Q: What does DFT-LDA give for a (001) film of NiO (about 10 Å thick) (remark: doubtful)?
A: The near-Fermi-level density of states (DOS, window half-width ≈ 0.2 eV) is 1.083 states/eV per atom.

Q: What does GGA-PBEsol give for the (001) facet of fcc Cu (8.9 Å film)?
A: The near-Fermi-level density of states (DOS, window half-width ≈ 0.2 eV) is 0.281 states/eV per atom.

Q: What does GGA-PBEsol give for the (110) facet of PtAl (No. 123) (18.1 Å film)?
A: The near-Fermi-level density of states (DOS, window half-width ≈ 0.2 eV) is 0.329 states/eV per atom.

Q: What does GGA-PBE give for LaCoSi (P4/nmm)?
A: The near-Fermi-level density of states (DOS, window half-width ≈ 0.2 eV) is 0.524 states/eV per atom, the spin polarization P close to the Fermi level is 36.41 % and the largest local spin magnetic moment μ_spin is 0.400 μ_B.

Q: What does GGA-PBEsol give for the (100) facet of ordered Ba0.8Sr0.2 (No. 87) (5.4 Å film)?
A: The near-Fermi-level density of states (DOS, window half-width ≈ 0.2 eV) is 1.883 states/eV per atom.

Task: estimate the DFT-LDA result for ordered Hf0.5Zr0.5N (No. 187).
Answer: near-Fermi-level density of states (DOS, window half-width ≈ 0.2 eV) 0.256 states/eV per atom, average Fermi velocity 6.397 10⁵ m/s, isotropic shear modulus μ (Hill approximation) 176.3 GPa, VRH Young's modulus 439.8 GPa, elastic stiffness c11 553.7 GPa and elastic stiffness c12 160.4 GPa

Task: estimate the GGA-PBE result for a film with its surfaces parallel to the (100) planes of Ag2NiSn (about 9 Å thick (on the ordered crystal's own axes), with Cu for the outermost Ni).
Answer: near-Fermi-level density of states (DOS, window half-width ≈ 0.2 eV) 0.453 states/eV per atom

Q: What does GGA-PBEsol give for a film with its surfaces parallel to the (0001) planes of Co (about 10 Å thick, with Al for the outermost Co)?
A: The near-Fermi-level density of states (DOS, window half-width ≈ 0.2 eV) is 0.884 states/eV per atom, the spin polarization P close to the Fermi level is -47.70 % and the largest local spin magnetic moment μ_spin is 1.691 μ_B.